According to GGA-PBEsol, SnRu5Hf4 in P4/mmm has a V/N of 16 Å³ per atom.